{"formula": "Si on Hf's site near the interface of monoclinic HfO2(001) on amorphous SiO2", "case": "3.9 Å into the monoclinic HfO2 from interface 1, at a site bonded to 7 O, Fermi level at the VBM of monoclinic HfO2, against Si and hcp Hf", "xc": "HISS", "remark": "one site in one model; includes a wider rearrangement of the stack; a hybrid's energy for a metal is a doubtful reference; not checked against measurements", "formation energy (charge +2) [eV]": 0.17, "formation energy (charge +1) [eV]": 2.41}
{"formula": "Ru(dmbd)(CO)3 adsorbed on Al/Ru-terminated RuAl(110)", "case": "dmbd: 2,3-dimethylbutadiene", "xc": "optB88-vdW//rev-vdW-DF2", "remark": "the same calculation in rev-vdW-DF2 missed its lab check; some starts fell apart, so it may be short-lived", "adsorption energy (negative if bound) [eV]": -2.82, "formation energy (against Ru(s), CH4(g), H2O(g) and H2(g)) [eV]": 8.04}
{"formula": "clean β-Si3N4(10-10) slab", "case": "surface Si atom (bonded to 3 N; 0.1 Å below the adsorbate-free surface's top heavy atom; one of 2 alike) beside intact adsorbed CO, coverage 0.76 per nm²", "xc": "r2SCAN on r2SCAN+rVV10 geometries", "remark": "a bond of the surface opens", "Bader charge of Si (ground state) [e]": 2.95}
{"formula": "AlI3* → AlI2* + I*, Al/Sc-terminated Al3Sc(111), 2.5 Me-amd nm⁻² precoverage", "case": "2.03 nm² cell, Me-amd: N,N'-dimethylacetamidinate", "xc": "optB88-vdW//rev-vdW-DF2", "remark": "the same calculation in rev-vdW-DF2 missed its lab check on clean surfaces' barriers; an adsorbed state may be short-lived; it may split as it lands", "activation barrier from the adsorbed reactant [eV]": 0.18}
{"formula": "ZrN", "sg": "Fm-3m, no. 225", "case": "F randomly substituted for N, 2.9 per 100 lattice sites, or 6% of the N sites", "xc": "PBEsol", "shortest distance from F to the nearest F [Å]": 2.84, "shortest distance from F to the nearest N [Å]": 3.06, "shortest distance from F to the nearest Zr [Å]": 2.30, "shortest distance from N to the nearest N [Å]": 3.13, "shortest distance from N to the nearest Zr [Å]": 2.11, "shortest distance from Zr to the nearest Zr [Å]": 2.98}
{"formula": "monolayer MoS2 with top-side S vacancies at one per 16 top S sites", "case": "etch step O2(g) → O (on 1 Mo and 1 S) + O (on 3 Mo) (O2 breaking its O-O bond), 1.40 nm² cell", "xc": "transition-state theory on HSE06-D3(BJ)//r2SCAN+rVV10", "remark": "not checked against measurements; a lower path may exist; a spin crossing wasn't calculated", "log10 of the rate constant of crossing the barrier in s⁻¹ (from the adsorbed state, 25 °C)": -9.5, "log10 of the rate constant of crossing the barrier in s⁻¹ (from the adsorbed state, 250 °C)": 0.4, "log10 of the rate constant of crossing the barrier in s⁻¹ (from the adsorbed state, 600 °C)": 5.6}
{"formula": "ZnMgSe2", "sg": "P-4m2, no. 115", "case": "zinc-site strontium, an ordered alloy, in the growth that favours it most, with chemical potentials relative to the elements of -4.67 eV for Sr and -1.59 eV for Zn", "xc": "r2SCAN+rVV10 with HSE06 band edges", "remark": "not converged with the cell's size; not checked against measurements", "formation energy with Fermi level at valence band top (charge +2) [eV]": 1.62, "formation energy with Fermi level at valence band top (charge 0) [eV]": 1.36, "formation energy with Fermi level in mid gap [eV]": 1.36}
{"formula": "gaseous SiMe(NMe2)2", "case": "name: bis(dimethylamido)(methyl)silicon", "xc": "binary-encounter-Bethe (BEB) theory on Hartree-Fock orbitals with an ωB97M-V threshold", "remark": "this method missed its lab check", "peak total electron-impact ionization cross section [Å²]": 21.7}
{"formula": "ZrB2", "sg": "P6/mmm, no. 191", "case": "Nb dissolved, rich limits set by the pure elements or spontaneous vacancies, ignoring other compounds", "xc": "r²SCAN", "remark": "this method missed its lab check; may not be converged with the cell's size; this route is in doubt", "equilibrium activation energy of diffusion by Zr vacancies, from its most stable site (Zr-rich) [eV]": 11.56, "equilibrium activation energy of diffusion by Zr vacancies, from its most stable site (B-rich) [eV]": 8.36}
{"formula": "free-standing (110) slab of nonpolar orthorhombic (Pbcn) Hf0.5Zr0.5O2 with 4 cation layers", "case": "indexed on a 5.0 × 5.7 × 5.2 Å cell, Hf and Zr in alternate planes, with 3 H2O taken up on each face per 39 Å² cell", "xc": "r2SCAN+rVV10", "remark": "not checked against measurements; it may have no barrier to the lower form; only metastable", "surface stress along the cell's 5.21 Å edge (positive if tensile) [N/m]": 0.69, "surface stress perpendicular to the cell's 5.21 Å edge (positive if tensile) [N/m]": 1.06, "magnitude of the shear surface stress along the cell's 5.21 Å edge [N/m]": 0.12}
{"formula": "dissociation of adsorbed HCOOH to adsorbed HCO and OH on the Mo(110) surface with CH2CHCH2 preadsorbed at a coverage of 2.7 nm⁻²", "case": "1.12 nm² cell", "xc": "RPBE//rev-vdW-DF2", "remark": "not checked against measurements", "reaction energy (each species adsorbed separately) [eV]": -1.41}
{"formula": "monoclinic HfO2(-111), hydroxylated with 2.3 nm⁻² terminal OH, 2.3 nm⁻² bridging OH and 2.3 nm⁻² H2O", "case": "reaction O-H* + SiH3(NiPr2) → O-SiH3* + HNiPr2 (first ligand exchange), 1.31 nm² cell", "xc": "rev-vdW-DF2//r2SCAN+rVV10", "remark": "r2SCAN+rVV10 missed its lab check on barriers; a higher saddle may lie on the way", "activation barrier (from the adsorbed state) [eV]": 0.41, "transition-state energy (relative to the separated reactants) [eV]": -0.17}
{"formula": "a 2-atom Mn cluster on α-cristobalite SiO2(101) with 2.4 OSiMe3 and 2.4 OH per nm²", "case": "unreacted with the surface", "xc": "PBEsol", "remark": "the same calculation in r2SCAN+rVV10 missed its lab check; may include a change of the surface itself; an atom lies within the surface; rests on an intact structure that is metastable against reacting with the surface", "energy of the heaped or upright form less the flat-lying form [eV]": -0.09}
{"formula": "RhSi", "sg": "P213, no. 198", "case": "B20 structure, in tension along [110], other stresses relaxed", "xc": "r²SCAN", "remark": "this method missed its lab check", "ideal tensile strength (first peak of the true stress) [GPa]": 18.0, "ratio of the ideal strength to the Young's modulus": 0.070}
{"formula": "gas-phase ligand exchange MgCp2 + AlCl3 → MgCpCl + AlCpCl2", "xc": "collision-limit rate theory on ωB97M-V//ωB97X-D3(BJ)", "remark": "not checked against measurements; no saddle was found, and the real rate may be far lower; the pair may be trapped as a complex", "log10 of an upper bound on the rate constant in cm³ molecule⁻¹ s⁻¹ (100 °C, high-pressure limit)": -9.7, "log10 of an upper bound on the rate constant in cm³ molecule⁻¹ s⁻¹ (200 °C, high-pressure limit)": -9.6, "log10 of an upper bound on the rate constant in cm³ molecule⁻¹ s⁻¹ (300 °C, high-pressure limit)": -9.6, "log10 of an upper bound on the rate constant in cm³ molecule⁻¹ s⁻¹ (400 °C, high-pressure limit)": -9.5}
{"formula": "wurtzite AlN", "sg": "P63mc", "case": "Ag on Al's site, charge -1, spin 1/2, about C3v symmetry, nucleus: Al with 4 N at 1.84 to 1.91 Å, 4.97 Å from the atom with the most spin, mean of 3 alike", "xc": "DD-PBE0 on HSE06 geometries", "remark": "the isotropic part lacks core polarization", "isotropic ²⁷Al hyperfine coupling a [MHz]": 2.05, "axial ²⁷Al hyperfine coupling b (A∥ = a + 2b) [MHz]": 0.82}
{"formula": "amorphous In-Zn-O with In:Zn = 2:1", "case": "H atom (neighbours In at 1.82 Å (which has 4 O), In at 2.27 Å (5 O); nearest O at 2.81 and 2.89 Å) at an O vacancy holding one H (charge +1; as H on metal; the missing O was bonded to 4 In; nearest metals In at 1.9 Å, In at 2.4 Å, In at 2.4 Å, In at 2.8 Å and Zn at 3.5 Å)", "xc": "r²SCAN", "remark": "such values missed their lab check, which had only other elements; a learned potential made the glass", "quadrupole coupling C_Q of ²H [MHz]": 0.057, "field-gradient asymmetry η": 0.07}
{"formula": "amorphous In-Ga-Zn-O (In:Ga:Zn = 5:1:3)", "case": "In atom (neighbours O at 2.12, 2.14, 2.18, 2.19, 2.44 and 2.59 Å; nearest metal Zn at 3.31 Å; 2.68 Å from the defect) at interstitial H (charge +1; as a hydroxyl; nearest metals In at 2.6 Å, In at 2.6 Å, In at 2.7 Å, In at 2.7 Å and In at 2.8 Å)", "xc": "LAK on r2SCAN geometries", "remark": "such values missed their lab check, which had only other elements; a learned potential made the glass", "quadrupole coupling C_Q of ¹¹⁵In [MHz]": -188, "field-gradient asymmetry η": 0.43}
{"formula": "Al3GaP4", "sg": "P-43m, no. 215", "case": "gallium-site ruthenium, an ordered alloy", "xc": "HSE06", "distance from the Ru atom to its nearest neighbour, P (charge +1) [Å]": 2.27, "displacement of the Ru atom from the lattice site (charge +1) [Å]": 0.01, "distance from the Ru atom to its nearest neighbour, P (charge 0) [Å]": 2.29, "displacement of the Ru atom from the lattice site (charge 0) [Å]": 0.09, "distance from the Ru atom to its nearest neighbour, P (charge -1) [Å]": 2.33, "displacement of the Ru atom from the lattice site (charge -1) [Å]": 0.00}
{"formula": "rutile GeO2", "sg": "P42/mnm", "case": "Sb on Ge's site next to a vacancy of Ge, charge -2, spin 1/2, about C1 symmetry, nucleus: O with 3 Ge at 1.88 to 1.93 Å, 2.47 Å from the atom with the most spin", "xc": "r2SCAN on HSE06 geometries", "quadrupole coupling eQVzz/h of ¹⁷O [MHz]": 6.51, "net spin on the atom (in its Voronoi cell) [electrons]": 0.090}
{"formula": "NH2* dissociation into NH* and H* on the Si-terminated (112) surface of tetragonal WSi2 with 7.2 preadsorbed N atoms per nm²", "case": "1.24 nm² cell", "xc": "harmonic transition-state theory on r2SCAN+rVV10//rev-vdW-DF2", "remark": "the same calculation in rev-vdW-DF2 missed its lab check on clean surfaces' barriers; the surface itself rearranges", "log10 of the forward rate constant in s⁻¹ (200 °C)": -3.5, "log10 of the forward rate constant in s⁻¹ (300 °C)": -0.7, "log10 of the forward rate constant in s⁻¹ (400 °C)": 1.2, "log10 of the backward rate constant in s⁻¹ (300 °C, per site at unit coverages)": -1.1}
{"formula": "extra H atom at an interstitial site near the amorphous Al2O3/amorphous Si3N4 interface", "case": "2.3 Å into the amorphous Si3N4 from interface 2, bonded to 1 N at charge +1, bonded to 1 Al + 1 Si at charge -1", "xc": "HISS", "remark": "one site in one model; shallow levels aren't counted; its depth differs with its charge", "stable charge with the Fermi level at the VBM of amorphous Si3N4 [e]": 1, "stable charge with the Fermi level at the CBM of amorphous Si3N4 [e]": -1}
{"formula": "hydroxylated α-Al2O3(1-102) surface with 4.1 terminal and 4.1 bridging OH groups per nm²", "case": "F atom (bonded to Al of the surface; accepting 2 H bonds from O) of reacted HF (split into F (on Al) and H (on O)), coverage 0.82 per nm²", "xc": "HSE06 ΔSCF on r2SCAN+rVV10 geometries", "remark": "not checked against measurements; other products may be lower", "core-level F 1s binding-energy shift (relative to F bonded to H in gaseous HF) [eV]": -4.54}
{"formula": "reaction Ru(EtCp)(dmpd)* + O* → Ru(CH3C(CH2)CHC(CH2)CH2)(EtCp)* + OH* on Ru(10-15)", "case": "dmpd: 2,4-dimethylpentadienyl", "xc": "rev-vdW-DF2", "remark": "this method missed its lab check; the barrier may be far too high, as the path may not begin at the reactant's lowest pose", "activation barrier from the separately adsorbed reactants [eV]": 1.71}
{"formula": "SiO2 on Si0.5Ge0.5(001) pseudomorphic to Si", "case": "Si dangling bond (backed by two Si and one Ge, a centre of the Pb family) near the interface, 0.9 Å into the Si0.5Ge0.5 from interface 1, total charge 0, reaction: Si-F + H2O → Si-OH + HF", "xc": "r2SCAN+rVV10", "remark": "one path at one site in one model; not checked against measurements", "reverse barrier [eV]": 0.93}
{"formula": "N on O's site with added H near the interface of amorphous Al2O3 on β-Ga2O3(-201)", "case": "3.3 Å into the β-Ga2O3 from interface 1", "xc": "HSE06", "remark": "one site in one model; the passivant doesn't stay bonded at the defect", "net spin moment (charge state +5) [μB]": 1, "largest Hirshfeld spin of one atom, on N (charge state +5) [μB]": 0.52}
{"formula": "amorphous In-Ga-Zn-O (In:Ga:Zn = 3:2:1)", "case": "O atom (bonded to 3 In and 1 Ga; 3.12 Å from the defect) at interstitial H (charge -1; as H on metal; nearest metals In at 1.8 Å, In at 2.2 Å, Ga at 3.0 Å, Zn at 3.6 Å and In at 3.7 Å)", "xc": "HSE06 on r2SCAN geometries", "remark": "such values missed their lab check; a learned potential made the glass; usually not the lowest form at this charge; includes a lasting rearrangement of the glass", "quadrupole coupling C_Q of ¹⁷O [MHz]": -2.99}
{"formula": "TaC", "sg": "Fm-3m, no. 225", "case": "freestanding nanowire (growth direction [110], diameter 1.04 nm), 24 atoms per repeat, as Ta12C12, 300 K, current along the wire", "xc": "RPBE on rescaled r2SCAN geometries", "remark": "not checked against measurements", "ballistic conductance (Fermi level shifted by -0.2 eV) [G₀]": 8.53, "ballistic conductance (Fermi level shifted by -0.1 eV) [G₀]": 5.72, "ballistic conductance (Fermi level shifted by +0.1 eV) [G₀]": 4.65, "ballistic conductance (Fermi level shifted by +0.2 eV) [G₀]": 5.17}
{"formula": "extra H atom at an interstitial site near the amorphous HfO2/amorphous In2O3 interface", "case": "3.2 Å into the amorphous In2O3 from interface 1, bonded to 1 O at charge +1, bonded to 1 In at charge -1", "xc": "r²SCAN", "remark": "one site in one model; a metastable level in HSE06; includes a wider rearrangement of the stack; not converged with the cell's size; the same calculation in HSE06 missed its lab check", "transition level above valence band of amorphous In2O3 (0/-1) [eV]": 0.06}
{"formula": "ZnO", "case": "zinc-site copper next to zinc-site magnesium, charge +1, spin 1, about C1 symmetry, nucleus: O with 1 Cu at 1.89 Å and 3 Zn at 2.03 to 2.04 Å, 1.89 Å from the atom with the most spin", "xc": "DD-PBE0 on HSE06 geometries", "isotropic ¹⁷O hyperfine coupling a [MHz]": -25.2, "axial ¹⁷O hyperfine coupling b (A∥ = a + 2b) [MHz]": -20.4, "quadrupole coupling eQVzz/h of ¹⁷O [MHz]": -5.24, "net spin on the atom (in its Voronoi cell) [electrons]": 0.270}
{"formula": "CH3CH2CH2CH2(ads) → CH3CH2CH2CH(ads) + H(ads) on the Rh(100) surface", "xc": "optB88-vdW//rev-vdW-DF2", "remark": "not checked against measurements", "reaction energy (each species adsorbed separately) [eV]": -0.15}
{"formula": "bixbyite In2O3", "case": "indium-site cadmium, on the In site with 6 O neighbours at a mean 2.19 Å, net spin 2 μB at charge +1 and 1 μB at charge 0", "xc": "DD-r2SCAN", "remark": "the same atoms are lower as another defect; such barriers missed their lab check, and real ones can be far lower", "classical capture barrier from the configuration-coordinate curves (electron capture at charge +1) [eV]": 0.79, "Marcus capture barrier (electron capture at charge +1) [eV]": 0.71}